DFT results

Compound; Symmetry; Case; Theory; Calculated E_g^dir [eV]
HgI4Sr2; R-3m, No. 166; lattice parameters set to Ca2HgI4 values; r2SCAN meta-GGA; 3.318